With r²SCAN, we obtain for orthorhombic Mn2Ni5Al (space group Fmmm) a net spin moment of 0.00 μB per atom.

Calculations on monoclinic silicon(IV) oxide (space group P2/c) with r²SCAN yield an average Si Bader charge of 3.37 e and an average O Bader charge of -1.69 e.

With r²SCAN, we obtain for orthorhombic Ca3GaP3 (space group Pnma) a pressure coefficient of the band gap dE_g/dP of -34.0 meV/GPa, a calculated volume deformation potential of the band gap a_V of 1.83 eV, a calculated dE_g^dir/d ln V of 1.83 eV and a hydrostatic bulk modulus of 53.7 GPa.

With r²SCAN, we obtain for tetragonal Sc2HfZrO (space group P4/mmm) a Re(ε) at 633 nm of -4.1 and an Im(ε) at 633 nm of 19.

With r²SCAN, we obtain for monoclinic BaNbO(IO3)5 (space group Cc) an effective mass of electrons in the [101] direction of 2.2 m0 and an electron effective mass along b of 6.8 m0.

Calculations on tetragonal Mg4MnPt5 (space group P4/mmm) with r²SCAN yield a V/N of 15.3 Å³ per atom.

Calculations on tetragonal Ag8In (space group I4/mmm) with r²SCAN yield an orbital-resolved DOS at E_F for Ag 4d (eV⁻¹ per Ag atom) of 0.042, an orbital-resolved DOS at E_F for In 5s (eV⁻¹ per In atom) of 0.12 and an orbital-resolved DOS at E_F for In 5p (eV⁻¹ per In atom) of 0.59.

With r²SCAN+rVV10, we obtain for triclinic C15H14O5S (space group P-1) a V/N of 9.6 Å³ per atom.

With r²SCAN, we obtain for the 193Ir Mössbauer spectrum of Sc6IrCu2 (space group Immm) a site-averaged isomer shift δ_IS (rel. to Ir metal) of 1.95 mm/s.

With r²SCAN+rVV10, we obtain for monoclinic La4CoN (space group C2/m) a bare plasma frequency ω_pl of 2.23 eV, a Fermi velocity v_F (rms) of 2.71 ×10⁵ m/s, a ρ·λ of 29.0 ×10⁻¹⁶ Ω m², a lowest plasma frequency ω_p of 1.91 eV, a largest principal value of ω_p of 2.53 eV and a ρλ product along the best axis of 23.3 ×10⁻¹⁶ Ω m².

With r²SCAN, we obtain for orthorhombic La2CuAlS5 (space group Cmc21) an elastic stiffness constant C11 of 158 GPa, an elastic stiffness constant C12 of 50.7 GPa, an elastic stiffness constant C13 of 59.7 GPa, an elastic stiffness constant C22 of 87.3 GPa, an elastic stiffness constant C23 of 45.8 GPa and an elastic stiffness constant C33 of 119 GPa.

Calculations on tetragonal Hf2NbRh (space group P4/mmm) with r²SCAN yield a V/N of 18.5 Å³ per atom.

With r²SCAN, we obtain for La3Ni2Rh7 (space group R-3m) a net spin moment of 0.00 μB per atom.

Calculations on monoclinic Hg2O(NO3) (space group P21/c) with r²SCAN+rVV10 yield a conduction-band effective mass at 13° from [10−1] of 0.48 m0, a conduction-band effective mass at 26° from [101] of 0.98 m0 and an electron effective mass along b of 1.2 m0.

With r²SCAN+rVV10, we obtain for Cs2Tl2Te2Se (space group C2/m) a ⟨V_Bader⟩(Cs) of 41.7 Å3, a ⟨V_Bader⟩(Tl) of 32.1 Å3, a ⟨V_Bader⟩(Te) of 51.9 Å3 and a ⟨V_Bader⟩(Se) of 39.4 Å3.

Calculations on orthorhombic CrPd6Al (space group Cmmm) with r²SCAN yield a bulk resistivity times mean free path along the axis where the product is largest of 23.4 ×10⁻¹⁶ Ω m².